{"formula": "h-BN", "sg": "P63/mmc", "case": "C on N's site next to C on N's site, at the measured lattice, charge +1, spin 1/2, about C2v symmetry, nucleus: B with 3 N at 1.44 Å, 3.9 Å from the atom with the most spin", "xc": "r2SCAN on HSE06 geometries", "boron-11 quadrupole coupling constant (QCC) [MHz]": 3.81, "integrated spin magnetization in the atom's Voronoi volume [electrons]": -0.002}